Computed values

[GGA-PBEsol] Pd5Sn7 [I4mm]: volume = 20.6 Å³ per atom